{"compound": "tetragonal CuAl2", "space_group": "I4/mcm", "system": "V_Cu–S complex, S next to 5 Al and 1 Cu, one Al atom moved from its own site to a site of Cu", "method": "r²SCAN+rVV10 on rescaled r²SCAN geometries", "remark": "not checked against measurements", "interstitial S–vacancy binding energy without zero-point correction (positive = attractive) [eV]": 0.56, "zero-point-corrected vacancy binding energy E_bind of interstitial S (ZPE from r2SCAN, positive when binding is favorable) [eV]": 0.58}
{"compound": "CoAl", "space_group": "Pm-3m", "system": "S trapped at a vacancy of Co, S next to 8 Al and 6 Co", "method": "r2SCAN meta-GGA", "remark": "not checked against measurements; run without spin, though r2SCAN would give the crystal moments; the small cell strains the interstitial, raising its energy", "interstitial S–vacancy binding energy without zero-point correction (positive = attractive) [eV]": 3.64, "ZPE-corrected binding energy of interstitial sulfur to the vacancy (positive for attraction) [eV]": 3.69}
{"compound": "tetragonal TiAl", "space_group": "P4/mmm", "system": "V_Al–S complex, S next to 8 Ti and 4 Al", "method": "PBEsol on rescaled r²SCAN geometries", "remark": "not checked against measurements; run without spin, though r2SCAN would give the crystal moments", "interstitial S–vacancy binding energy without zero-point correction (positive = attractive) [eV]": 3.00, "zero-point-corrected vacancy binding energy E_bind of interstitial S (ZPE from r2SCAN, positive when binding is favorable) [eV]": 3.05}
{"compound": "cubic RuSi", "space_group": "Pm-3m", "system": "V_Si–S complex, S next to 8 Ru and 5 Si", "method": "PBEsol on rescaled r²SCAN geometries", "remark": "not checked against measurements; the small cell strains the interstitial, raising its energy", "interstitial S–vacancy binding energy without zero-point correction (positive = attractive) [eV]": 4.91, "zero-point-corrected vacancy binding energy E_bind of interstitial S (ZPE from r2SCAN, positive when binding is favorable) [eV]": 4.95}
{"compound": "cubic Rh", "space_group": "Fm-3m", "system": "vacancy-trapped sulfur, S next to 8 Rh", "method": "r2SCAN meta-GGA", "remark": "not checked against measurements", "interstitial S–vacancy binding energy without zero-point correction (positive = attractive) [eV]": 2.72, "ZPE-corrected binding energy of interstitial sulfur to the vacancy (positive for attraction) [eV]": 2.78}